Crystal & Symmetry & Case & Method & Remark & Result \\
\hline
AlGa7Te2Se2S4 & - & sheet & RPBE & - & calculated electronic band gap 1.7 eV \\
TiW4 & C2/m & - & r²SCAN & doubtful: it includes the strain energy of another functional's geometry & formation energy -0.1 eV atom⁻¹ \\
wurtzite ZnTe & - & As substitutional on Te, 1 in every 18 substituted & SevenNet-l3i5 (machine-learned potential) & - & substitution energy 0.8 eV \\
TaSi$_4$C$_5$ & P3m1 & P substitutional on Si (site 1 of 4), 1 in every 16 substituted & r²SCAN & doubtful: the average over energy may be far from the value at the Fermi level itself, and can even change the other way & density of states within about 0.4 eV of the Fermi energy 0.169 states/eV per atom \\